Simulation summary

gas-phase reaction Si(NMe2)3(OEt) → SiH(NMe2)3 + MeCHO; CCSD(T)//PBE0-D3(BJ) (remark: not checked against measurements); enthalpy of activation, ΔH‡, at T = 298 K for one step 302.5 kJ mol⁻¹
gas-phase dissociative electron attachment e⁻ + SiH2(tBu) → SiH(tBu)⁻ + H; r2SCAN-D4//ωB97X-D3(BJ) (remark: not checked against measurements); thermochemical threshold at 0 K 1.96 eV
organosilicate glass (SiCOH) with CH3/Si = 1/3 (Si30C10O55H30 model), one Xe atom, diffusion bottleneck in a single cell, its center 1.46 Å from the closest atom of the guest-free glass, closest contact d(Xe–H) = 2.86 Å; r2SCAN+rVV10 (remark: the glass is a bond-switching model); jump length across the barrier 4.8 Å; maximum net displacement of a glass atom in the jump over the barrier 1.7 Å; single-hop migration barrier from the shallower site (coarser settings) 0.10 eV; Em of that single hop from its lower-energy site (coarser settings) 1.37 eV
hcp Ru(11-20) under a thin melt-quenched Ta layer, layer coverage 26 nm⁻², mean over 2 configurations, surface supercell area 80 Å²; r2SCAN + Boltzmann transport (remark: this method missed its lab check; a learned potential made the layer; so thin a layer can crystallize, which makes the result depend on the cell); diffuse scattering fraction 1 - p (0 for specular scattering) 0.521; current-direction-averaged slope of film resistivity versus inverse thickness per surface, thick-film limit 4.01 μΩ cm nm; resistivity size-effect coefficient per surface, Δρ × t, thick-film limit, transport along [0001] 2.57 μΩ cm nm; resistivity size-effect coefficient per surface, Δρ × t, thick-film limit, transport along [1-100] 5.45 μΩ cm nm
gaseous TiCl3(NEtMe), name: trichloro(ethylmethylamido)titanium; PBE0-D3(BJ)//ωB97X-D3(BJ) (remark: not checked against measurements; the ion is at best metastable); adiabatic ionization energy 8.50 eV
the reaction (EtCp)* → cyclo[C(CH2CH2)CHCHCHCH]* + H* on Mo(110); rev-vdW-DF2 (remark: not checked against measurements); reaction energy relative to isolated adsorbed species, without coadsorbate interactions -0.56 eV
argutite (germanium oxide), arsenic dopant on a germanium site, most stable geometry for each charge state; hybrid DFT (HSE06) (remark: not checked against measurements); formation energy change ΔE_form at the VBM for defect charge +1 and a -1.5% hydrostatic change in cell volume -18 meV; formation energy change ΔE_form at the VBM for defect charge +1 and a +1.5% hydrostatic change in cell volume 14 meV; ΔE_form (-2% biaxial strain, (001) plane, q = +1, EF at VBM) -30 meV; ΔE_form (+2% biaxial strain, (001) plane, q = +1, EF at VBM) -29 meV; strain-induced shift in formation energy for charge state q = +1 with EF at the valence band maximum, uniaxial stress along [100], ε = -1% -7 meV; strain-induced shift in formation energy for charge state q = +1 with EF at the valence band maximum, uniaxial stress along [100], ε = +1% -6 meV
model native oxide of W: a-WO3, 4.1 OH nm⁻², reaction Ru(tmm)(CO)3 → Ru(tmm)(CO)2* + CO (Ru(tmm)(CO)3 = tricarbonyl(trimethylenemethane)ruthenium), surface cell area 1.46 nm², p = 10 Pa; transition-state theory on rev-vdW-DF2//r2SCAN+rVV10 (remark: this method missed its lab check on sticking probabilities; one patch of a glass that a learned potential made; with estimated vibrations); log10 of the surface reaction rate constant relative to the adsorbed state, k in s⁻¹, T = 250 °C -2.8
gaseous Ti(C5Me5)⁻, triplet, anion of: (pentamethylcyclopentadienyl)titanium; PBE0-D3(BJ)//ωB97X-D3(BJ) (remark: a ground state's spin is unsure); Eel(quintet) − Eel(triplet) 0.09 eV
formation of [Ru(NO3)2(H2O)4]⁺ from [Ru(NO3)(H2O)5]²⁺ and NO3⁻ with release of H2O in aqueous solution, ligand, in any protonation state: nitrate; PBE0-D3(BJ)/SMD//B3LYP-D4 with no outer waters (remark: the same calculation in ωB97M-V/SMD missed its lab check; the method's mean absolute error on like measurements is 8.8 log units); log10 of the association constant at 25 °C 4.4
dicopper oxide (Pn-3m), interstitial zinc; DFT (r2SCAN) (remark: the spin is unsure; a lower state may be missing; the guest may have taken a host atom's site); number of unpaired electrons (q = +2) 0.0
gaseous CoO(OH)⁻, quartet, anion of: hydroxooxocobalt; ωB97X-D3(BJ); harmonic normal-mode frequency no. 1 of 6 counted from the lowest 145 cm-1; harmonic normal-mode frequency no. 2 of 6 counted from the lowest 160 cm-1; harmonic normal-mode frequency no. 3 of 6 counted from the lowest 545 cm-1; harmonic normal-mode frequency no. 4 of 6 counted from the lowest 564 cm-1; harmonic normal-mode frequency no. 5 of 6 counted from the lowest 894 cm-1; harmonic normal-mode frequency no. 6 of 6 counted from the lowest 3911 cm-1
alpha-gallium(III) nitride, phosphorus dopant on a nitrogen site neighboring a phosphorus dopant on a nitrogen site, charge +2, atom: Ga with 2 N at 1.85 Å, 2 P at 2.26 Å and 1 Ga at 2.71 Å, 2.3 Å from the defect; DFT (r2SCAN); ground-state q_Bader(Ga) 1.31 e; defect-induced change in the Bader charge on gallium -0.30 e
a single Ru adatom on Ru(0001) with Ga in a quarter of its top layer; r2SCAN+rVV10 (remark: not checked against measurements; functionals disagree on its spin; the slab's magnetism may be an artefact; the added element's arrangement is assumed); Ea for hopping along the fast-diffusion direction 0.537 eV
(441)/(-2-25) asymmetric tilt boundary with a Σ11 misorientation about [1-10] in face-centred cubic Cu; DFT (r2SCAN) (remark: a lower structure may exist; may depend on the cell's size); radius of the largest sphere that contains no nucleus 1.91 Å
gas-phase reaction Nb(tBu)F4 → NbF4 + tBu; a collision-limit estimate on PBE0-D3(BJ) (remark: not checked against measurements); upper bound on log10(k∞/s⁻¹) at 200 °C -1.0; upper bound on log10(k∞/s⁻¹) at 300 °C 2.5; upper bound on log10(k∞/s⁻¹) at 400 °C 5.0
surface reaction cyclo[CH(SiCl)CHCHCHCH](ads) → cyclo[CH(Si)CHCHCHCH](ads) + Cl(ads) on tetragonal MoSi2(112) (Si termination); rev-vdW-DF2 (remark: not checked against measurements; the surface itself rearranges); reaction energy relative to isolated adsorbed species, without coadsorbate interactions -0.13 eV
the gas-phase dissociative electron attachment e⁻ + SiF3O → SiF3⁻ + O; ωB97M-V//ωB97X-D3(BJ) (remark: not checked against measurements); thermochemical threshold at 0 K 2.47 eV
monoclinic gallia, carbon dopant on an oxygen site, threefold-coordinated O site (two tetrahedral Ga neighbors), +4 charge state, C relaxed off-site, resembling an interstitial-vacancy pair, free-carrier scattering neglected, defect concentration 1×10²⁰ cm⁻³, directionally averaged; r2SCAN + T-matrix and Boltzmann transport (remark: this method missed its lab check on dopants that give free carriers; the defect's scattering is probably a little low; rough, as a distortion around the defect is nearly unstable); LTC at room temperature with the defect modelled solely by changes in interatomic force constants 9.56 W/m-K
IGZO (P2/m), lithium dopant on a zinc site neighboring a nitrogen dopant on an oxygen site, Ga and Zn ordered in rows, charge +1, spin 1/2, on the O site with 2 Ga and 2 Zn at a mean 2.03 Å, about C1 symmetry, nucleus: O with 2 Ga at 1.89 to 1.90 Å, 1 Li at 2.00 Å and 1 Zn at 2.21 Å, 3.35 Å from the atom with the most spin; hybrid DFT (HSE06) (remark: this charge is never the stable one); ¹⁷O hyperfine coupling (Axx + Ayy + Azz)/3 -6.27 MHz; electron–nuclear dipolar coupling constant T for ¹⁷O (A∥ = A_iso + 2T) -2.58 MHz; ¹⁷O quadrupolar coupling constant CQ 4.49 MHz; quadrupolar asymmetry parameter ηQ 0.77; integrated spin magnetization in the atom's Voronoi volume 0.014 electrons; spin-up minus spin-down s occupation in the atom's PAW sphere 0.001 electrons
gaseous Ir(NH2)3⁻, doublet, anion of: triamidoiridium; ωB97X-D3(BJ); zero point energy (ZPE) 2.042 eV
O-modified H:Si0.5Ge0.5(100)-(2×1) (6.5 O adsorbed per nm², initially one H per dimer atom), reaction O(g) → O(surface), simulation cell with a 1.23 nm² cross-section parallel to the surface; r2SCAN+rVV10 (remark: this method missed its lab check on metals; a rebuilt layer, which a real surface needn't reach; one random arrangement of the alloy); mean energy change of the reaction on going from zero to this coverage -6.68 eV
titanium aluminide (P4/mmm), CSF on the (111) plane, fault vector 1/6[-211]; DFT (r2SCAN) (remark: rough); dilatation normal to the fault plane -0.02 Å
tetragonal (P42/nmc) Hf0.5Zr0.5O2 with N on 1.56% of the anion sites and F on 1.56% of the anion sites, stress-free, one quasi-random Hf16Zr16O62NF cell; DFT (r2SCAN) (remark: not checked against measurements; the tetragonal cell is distorted, and is tetragonal only on average); mean high-frequency relative permittivity 4.88
Co (single atom) / free-standing pristine 1L 1T-PtS2, at the saddle point for penetration through the sheet; r2SCAN+rVV10; sheet deformation energy 4.99 eV
amorphous In-Zn-O with In:Zn = 1:1, O atom (neighbours Zn at 1.93 Å (which has 4 O), Zn at 1.94 Å (4 O), Zn at 1.97 Å (4 O)), melt-quench model no. 1, without defects, 1 eV smearing, energy calibration from the experimental ZnO peak position; LAK with a full core hole on r2SCAN geometries (remark: not checked against measurements; a learned potential made the glass); X-ray absorption cross-section σ at O K-edge peak 1 of 2 1.13 Mb; maximum cross-section σ_max of O K-edge absorption peak 2 of 2 0.51 Mb
second intermediate in the aqueous cleavage of the Ge-N bond of Ge(OH)3-NH2 (a cluster model of the oxidised surface of a nitride of Ge) by acid hydrolysis with H3O⁺, 3 further explicit waters, etchant at 1 mol/L, associative path; at this point: adduct; ωB97M-V/SMD//B3LYP-D4; Ge(central)–N(leaving) Wiberg index 0.46; intrinsic atomic orbital (IAO) charge on the Ge center 1.71 e; charge of the departing N atom in the intrinsic atomic orbital basis -0.74 e
Chevrel LiMo6S8, cell and coordinates from the r²SCAN meta-GGA; r2SCAN + spin-orbit coupling + Boltzmann transport with a constant mean free path (remark: the same calculation in r2SCAN missed its lab check); weak-field ordinary Hall coefficient at 295 K with the magnetic field along the a axis 0.628 ×10⁻¹⁰ m³/C; low-field ordinary Hall coeff. (295 K, B ∥ c, n-type negative) 0.706 ×10⁻¹⁰ m³/C; orientationally averaged weak-field ordinary Hall coefficient at 295 K 0.654 ×10⁻¹⁰ m³/C
isolated neutral Mg–Zn atom pair, minimum-energy electronic state among those found; scalar-relativistic r2SCAN; energy gap between the two lowest electronic configurations found at 1.1 Å 0.01 eV; energy gap between the two lowest electronic configurations found at 1.2 Å 0.24 eV; energy gap between the two lowest electronic configurations found at 1.3 Å 0.45 eV; energy gap between the two lowest electronic configurations found at 1.4 Å 0.64 eV; energy gap between the two lowest electronic configurations found at 1.5 Å 0.52 eV; energy gap between the two lowest electronic configurations found at 1.6 Å 0.34 eV
In-doped wurtzite AlN with In on 16.7% of cation sites, (0001) film, εxx = εyy = -2%, single SQS cell (Al40In8N48); DFT (r2SCAN) (remark: not checked against measurements); static relative permittivity εr normal to c at constant strain 8.10; static dielectric constant parallel to c at constant strain, ε∥^S 9.47
CHCCHCO(ads) → CCCHCO(ads) + H(ads) on the Co(0001) surface; RPBE//rev-vdW-DF2; activation energy from the adsorbed reactant 1.12 eV; transition-state energy referenced to the vapour-phase reactant -1.14 eV
clean TiN (100) facet, HfCl4 adsorbed on a full inhibitor layer of butanethiol (bound by BuSH → C4H9S* + ½ H2; 5.6 per nm²), less one molecule per cell,, cell footprint 1.78 nm²; transition-state theory on optB88-vdW//r2SCAN+rVV10 (remark: not checked against measurements; the reference layer relaxed to a lower form; with estimated vibrations); log10 of the rate constant for non-dissociative desorption in s⁻¹ at 150 °C 12.5